- V_O + 2H near the SiO2/4H-SiC(11-20) interface, 0.6 Å into the amorphous SiO2 from interface 1: HSE06 hybrid DFT (remark: one site in one model) integrated spin density in charge state +2 0.00 μ_B